We ran r2SCAN meta-GGA on Ru2YLaCSi2 [#8] and found that its avg. 1NN shell distance (Ru site) is 1.895 angstrom.

When Ru5Ge2Si3 [#10] is calculated with DFT (PBEsol), the avg. 1NN shell distance (Ru site) is 2.705 angstrom.

When Mo2Ru2Si3Ge [#99] is calculated with r2SCAN meta-GGA (remark: doubtful: a label or description may not fit the structure that was computed), the avg. 1NN shell distance (Ru site) is 2.677 angstrom.